First-principles data

With PBEsol, we obtain for Pb2CdSnTe4 (P2/m, No. 10) a ΔE_f of -0.3 eV/atom. Calculations on ScSbSe (P4/nmm, No. 129) with MACE-MPA-0 (machine-learned potential) yield a ΔE_f of -1.1 eV/atom. With PBEsol, we obtain for BaAg3Pb (I4mm, No. 107) a ΔE_f of -0.2 eV/atom. With PBEsol, we obtain for LuRuZn2 (I4/mmm) a ΔE_f of -0.3 eV/atom. With LDA, we obtain for Sr2ScSbO6 (I4/m) (remark: doubtful: it includes the strain energy of another functional's geometry) a ΔE_f of -3.1 eV/atom. Calculations on BaSrGa4 (F-43m, No. 216) with HSE06 yield a ΔE_f of -0.4 eV/atom. With SevenNet-0 (machine-learned potential), we obtain for BaRh3Sn2 (P6/mmm, No. 191) a ΔE_f of -0.6 eV/atom. With HSE06, we obtain for HfMoN (P4/nmm, No. 129) a ΔE_f of -1.2 eV/atom. Calculations on TiW (Pmm2, No. 25) with LDA yield a ΔE_f of 0.0 eV/atom. Calculations on WMoSi2C4 (P3m1, No. 156) with SevenNet-0 (machine-learned potential) yield a ΔE_f of 0.1 eV/atom. Calculations on Ba4Tl3InSb4 (Cm, No. 8) with PET-OMat-S (machine-learned potential) yield a ΔE_f of -0.7 eV/atom. Calculations on Sr3CaSb8 (Cm, No. 8) with HSE06 yield a ΔE_f of -0.7 eV/atom. With vdW-DF-C09, we obtain for ZrCu2Zn (Fm-3m) a ΔE_f of -0.3 eV/atom. With r2SCAN+SOC, we obtain for Mg2PtAg (P4/mmm, No. 123) a ΔE_f of -0.5 eV/atom. Calculations on AlPtS2 (R-3m, No. 166) with OFR2 yield a ΔE_f of -0.6 eV/atom. With PET-OMAD-S (machine-learned potential), we obtain for Y2In3Ga3N8 (P3m1, No. 156) a ΔE_f of -0.5 eV/atom.